Calculated properties

When m-phase ZrO2 (P21/c), Mo dopant at 6.25% of cation sites, compensating cation vacancies at 3.12% of cation sites (0 GPa, Zr29Mo2O64 quasirandom supercell, single configuration) is calculated with LDA, the mean static dielectric constant at fixed strain is 20.5, the lowest eigenvalue of the clamped static dielectric tensor is 17.4, the median principal value of the static relative permittivity tensor, constant strain is 21.6 and the highest principal static k value at fixed strain is 22.6. When a Si atom (bonded to O and 3 C) of intact adsorbed SiMe3(OMe) on bare NiAl(110) (coverage 1.08 per nm²) is calculated with RPBE ΔSCF on r2SCAN+rVV10 geometries (remark: its lab check passed, but had no case like this; the hole is probably overscreened in this small cell), the Si 2p3/2 core-level binding energy relative to EF (calibrated against one experimental peak) is 101.75 eV. We ran r²SCAN on an ordered alloy with Ga substituting for 1 of 16 Si atoms in Si [Fd-3m, cubic] (F-43m Si15Ga cell, zero net charge, (111)[11-2] shear deformation with all other strains free to relax) and found that its strain normal to the shear plane at 1.4% shear strain is 0.0 %, its strain normal to the shear plane at 3.5% shear strain is -0.1 %, its strain normal to the shear plane at 7% shear strain is -0.2 %, its strain normal to the shear plane at 10.5% shear strain is -0.2 %, its strain normal to the shear plane at 14% shear strain is -0.2 % and its strain normal to the shear plane at 17.5% shear strain is -0.2 %. When TaMoN [P4/nmm, tetragonal] is calculated with LAK (remark: not checked against measurements; the lattice has imaginary phonons at 295 K in one or more functionals), the total Fermi surface area, summed over both spins is 22.8 Å⁻², the Fermi velocity averaged over the Fermi surface is 8.22 ×10⁵ m/s and the DOS at EF is 0.227 states/(eV atom). We ran r2SCAN-D4//ωB97X-D3(BJ) on dissociative electron attachment to gas-phase Ru(OH) giving Ru⁻ + OH (remark: not checked against measurements; an atom's spin-orbit lowering may be too small) and found that its thermochemical threshold at 0 K is 2.51 eV. When HfO2 [P2_1/c, monoclinic] (baddeleyite cell with a < b < c and monoclinic angle 100°, strained equibiaxially in tension in (010), out-of-plane dimension free to relax) is calculated with RPBE, the average in-plane true stress at 0.8% biaxial strain is 2.35 GPa, the average in-plane true stress at 2% biaxial strain is 5.84 GPa and the average in-plane true stress at 4% biaxial strain is 9.75 GPa. We ran r²SCAN on the Al adatom on the Al termination of C2/m-CuAl(11-1) (lowest-energy (1×1) reconstruction found, cell with β = 125°) (remark: not checked against measurements; its lowest form is Al vacancy plus 2 × Al adatom; a lower form of the defect may exist; this form of the face wouldn't be stable in equilibrium; the path runs obliquely to this direction) and found that its jump attempt frequency along [1-10] in Vineyard's harmonic transition state theory is 160 THz and its magnitude of the imaginary phonon frequency at the diffusion saddle point, along [1-10] is 2.6 THz. When a 3-atom Ru cluster on monolayer WS2 (lowest heaped or upright form) is calculated with r2SCAN+rVV10, the shortest Ru-Ru distance in the cluster is 2.41 Å, the shortest bond length to surface S is 2.15 Å, the net atomic charge summed over the cluster, Bader method is 0.58 e, the net Hirshfeld spin moment of the cluster is 3.5 μB and the cluster/support interaction energy with the isolated cluster kept at its adsorbed geometry (positive for attraction) is 3.71 eV. When O vacancy with 2 added H atoms near the amorphous Al2O3/amorphous InGa3Zn2O8 interface (z = 0.4 Å into amorphous Al2O3, with z = 0 at interface 2) is calculated with HSE (remark: one site in one model; includes a wider rearrangement of the stack; a lower structure may be missing; not checked against measurements), the H binding energy, positive when bound, referenced to 2 separate H_i 4.1 Å into a-Al2O3, EF at the CBM of a-InGa3Zn2O8 is 0.04 eV. We ran LDA on wurtzite Al0.75Sc0.25N with 8.33% In on the cation sublattice (0 GPa, Al32Sc12In4N48 quasirandom supercell, single configuration) and found that its static k value perpendicular to the c-axis at fixed strain is 9.70 and its static k value along c at fixed strain is 12.60. We ran r2SCAN-D4//ωB97X-D3(BJ) on the gas-phase electron-impact dissociative ionization e + TaF5(CO) → TaF5⁺ + CO + 2e (remark: not checked against measurements) and found that its thermochemical threshold at 0 K is 13.73 eV. We ran r2SCAN+rVV10 on tetragonal (P42/nmc) HfO2 with Mg on 3.12% of the cation sites and compensating vacancies on 1.56% of the O sites (clamped to the polar phase's (111) plane at 0% biaxial strain, in its own lowest orientation, one quasi-random Hf31MgO63 cell) (remark: not checked against measurements; the tetragonal cell is distorted, and is tetragonal only on average) and found that its shortest pseudocubic lattice parameter is 5.047 Å, its pseudocubic lattice parameter bpc, with apc ≤ bpc ≤ cpc is 5.088 Å and its maximum pseudocubic lattice parameter is 5.154 Å.